{"compound": "tetragonal Ru₂KSb₂", "space_group": "No. 139", "method": "r2SCAN+rVV10", "net spin moment [μB per atom]": 0.00}
{"compound": "orthorhombic BiHg₂Cs", "space_group": "No. 62", "method": "r²SCAN", "net spin moment [μB per atom]": 0.00}
{"compound": "Ba2CaBi2", "space_group": "Cmc21", "method": "r2SCAN+rVV10", "net spin moment [μB per atom]": 0.00}
{"compound": "Cu3Co3Te2O12", "space_group": "I213", "method": "r2SCAN+U", "remark": "the magnetic order is undecided", "net spin moment [μB per atom]": 0.30}
{"compound": "tetragonal In₁₆BeGe₇Te₃₂", "space_group": "No. 82", "method": "GGA-PBEsol", "net spin moment [μB per atom]": 0.00}
{"compound": "rhombohedral NbAgO₃", "space_group": "No. 161", "method": "HSE06", "net spin moment [μB per atom]": 0.00}
{"compound": "orthorhombic FeTaSi", "space_group": "No. 62", "method": "LDA", "net spin moment [μB per atom]": 0.00}
{"compound": "tetragonal GaInAg₂S₄", "space_group": "No. 82", "method": "HSE06+D3", "net spin moment [μB per atom]": 0.00}
{"compound": "monoclinic Mn₂LiI₆", "space_group": "No. 12", "method": "r2SCAN+rVV10", "net spin moment [μB per atom]": 1.00}
{"compound": "monoclinic InNa₃S₃", "space_group": "No. 15", "method": "r²SCAN", "net spin moment [μB per atom]": 0.00}
{"compound": "cubic Ir₂Ca₂O₇", "space_group": "No. 227", "method": "r²SCAN", "net spin moment [μB per atom]": 0.08}
{"compound": "rhombohedral LuGaB₂O₆", "space_group": "No. 148", "method": "r²SCAN", "net spin moment [μB per atom]": 0.00}
{"compound": "Ba2Rh3", "space_group": "Cmce", "method": "r²SCAN", "net spin moment [μB per atom]": 0.00}
{"compound": "Sc7TaB24O48", "space_group": "P1", "method": "r²SCAN", "remark": "the magnetic order is undecided", "net spin moment [μB per atom]": 0.03}
{"compound": "orthorhombic Sn₂MgO₃", "space_group": "No. 62", "method": "r²SCAN", "net spin moment [μB per atom]": 0.00}
{"compound": "LiNbO3-type ZnGeO₃", "method": "r²SCAN", "net spin moment [μB per atom]": 0.00}